Calculated properties

bare (111)-oriented copper surface, ordered monolayer of the carboxylic acid C7H5F9O2 (R-COOH → RCOO* + ½ H2, R = 1H,1H,2H,2H-perfluorohexyl), molecules packed at 3.64 per nm², 2 to a cell by optB88-vdW on rev-vdW-DF2 geometries (remark: not checked against measurements; noisy by about 0.05 eV) → work function of the uncoated surface 5.06 eV